Calculated properties

## orthorhombic AgTaNbSb3 (I212121), using the CuTaNbSb3 cell parameters
r2SCAN results
average nearest-neighbor distance: 2.782 Å
⟨dNN⟩ (Ag site, 8-fold coordination): 2.787 Å